Crystal	Symmetry	Method	Remark	Bulk over shear modulus	Longitudinal sound speed [km/s]	Transverse sound speed [km/s]	Mean sound speed [km/s]	Debye temperature [K]	Minimum lattice thermal conductivity [W/(m K)]
Ca3La5Te8	R-3m	r²SCAN+rVV10	metallic, and in good metals electrons carry most of the heat	1.91	3.94	2.19	2.44	226	0.45